Simulation summary

When F on O's site in amorphous InGaZnO4 of low density (5.53 g/cm³) (at an O site originally bonded to Ga at 1.81 Å, Ga at 1.90 Å, In at 2.14 Å, Fermi level at the conduction band minimum, against ½F2 and ½O2) is calculated with HSE (remark: a learned potential made the glass; not checked against measurements; one site in one model), the formation energy (charge +1) is -1.15 eV.
We ran transition-state theory on optB88-vdW//r2SCAN+rVV10 on the reaction OH* + aniline → NHPh* + H2O on GaN(0001), with OH on three in four of the top Ga atoms and H2O on the rest (1.05 nm² cell, gas at 10 Pa) (remark: not checked against measurements; other bonds change too; the polar slab has an unscreened field; the slab has a lower form) and found that its Arrhenius activation energy of desorption of the gaseous product (250 °C) is 0.64 eV and its log10 of the rate constant of desorption of the gaseous product in s⁻¹ (250 °C) is 10.4.
We ran harmonic transition-state theory on optB88-vdW//rev-vdW-DF2 on the elementary step CH₂NH₂* → CH₂* + NH₂* over silicon-terminated ZrSi₂(021) indexed with c < a < b (remark: the same calculation in rev-vdW-DF2 missed its lab check on barriers) and found that its log10 of the forward rate constant in s⁻¹ (200 °C) is -2.7, its log10 of the forward rate constant in s⁻¹ (300 °C) is 0.1, its log10 of the forward rate constant in s⁻¹ (400 °C) is 2.1 and its log10 of the backward rate constant in s⁻¹ (300 °C, per site at unit coverages) is -8.6.
We ran r2SCAN+rVV10//rev-vdW-DF2 on the reaction CH3CH(CH3)CH3* → CH3C(CH3)CH3* + H* on Ru(0001) (remark: not checked against measurements) and found that its reaction energy (each species adsorbed separately) is -0.12 eV.